Simulation summary

A surface Ta atom (bonded to 5 N, and to C of the adsorbate; 0.5 Å below the adsorbate-free surface's top heavy atom; one of 2 alike) beside reacted InMe3 (split into CH3In (on Ta) and 2 × CH3 (on Ta)) on distorted form of the adsorbate-free c-TaN(100) surface (adsorbate coverage of 0.65 per nm²) was studied in r2SCAN+rVV10 (remark: the thin slab distorts; the surface is metastable, as it has a lower form; other products may be lower), where its shortest Ta–N bond equals 2.17 Å, its longest Ta-N bond distance equals 2.34 Å and its interatomic distance of the Ta-C bond (substrate to adsorbate) equals 2.23 Å.